Computed values

[r2SCAN meta-GGA] copper (Cu) (#225), unsupported 0.62-nm-thick nanosheet with (111) faces, made, 3 atomic layers thick, top surface covered by an ordered chlorine overlayer at 9 atoms nm⁻²: Cl height above the topmost atom of the film = 2.02 Å, d_min(Cl_ads–Cu) = 2.35 Å, shortest distance from adsorbed Cl to Cl = 2.53 Å